Formula & Symmetry & System & Theory & Remark & Volume [Å³/atom] \\
\hline
CdHg3Te4 & R3m & at 0.5 GPa & GGA-PBEsol & - & 34.0 \\
Au1 Ca1 Cu1 Ge2 & I-4m2 & - & r2SCAN meta-GGA & - & 18.9 \\
S1 Se3 Zn4 & I-42m & - & Stillinger-Weber (force field) & - & 22.1 \\
Al1 O4 Os1 & P21/c & - & HSE06 hybrid DFT & doubtful & 9.8 \\